At the r2SCAN ΔSCF on r2SCAN+rVV10 geometries level, a surface Hf atom (bonded to 6 O, and to S of the adsorbate; 3.3 Å below the adsorbate-free surface's top heavy atom) beside intact adsorbed H2S on amorphous HfO2 with a surface OH density of 6.7 nm⁻² (adsorbed at a surface density of 0.84 × 10¹⁴ per cm²) (remark: its lab check passed, but had no case like this; one small patch, and a learned potential made the glass; its calibration, in a metal, may not carry over; less sure for a transition metal in a compound) shows a core-level Hf 4f7/2 binding energy (from the vacuum level of the adsorbate-free surface, calibrated to one measured line) of 20.78 eV.